Q: What does DFT (PBE) give for trigonal Ba3TiNb2O9 (space group No. 164)?
A: The ΔH_f is -2.95 eV/atom.